We ran r2SCAN meta-GGA on the tetragonal CoTa2 (3 2 1) surface in #140 (no spin) and found that its surface formation energy is 3.0 J/m2.
We ran r2SCAN meta-GGA on SrLaMgRuO6 in Pc and found that its density is 6.07 g/cc, its energy relative to competing phases is -21 meV per atom and its crystal binding energy relative to isolated atoms is 5.77 eV per atom.
When Ca2NiIrI in P-6m2 is calculated with r2SCAN meta-GGA, the V/N is 25 A^3/atom.
When cubic Ga12Ru in #229 is calculated with r2SCAN with the coupling to phonons, the Sommerfeld coefficient γ (r2SCAN, SOC-corrected where applicable) is 11.65 mJ/(mol K²).